First-principles data

Formula  Space group  System  Theory  Average volume per atom [A^3/atom]
rhombohedral CuLuO2  No. 166  +1% biaxial strain in the (10-10) plane  MACE-MPA-0 (machine-learned potential)  14.8
orthorhombic Zr3ScN4  No. 65  -  DFT-LDA  11.4
GaSb4P2As3  I-4m2  -  DFT (PBEsol)  27.1
trigonal PtRh2Cu3  No. 156  -  SevenNet-l3i5 (machine-learned potential)  13.6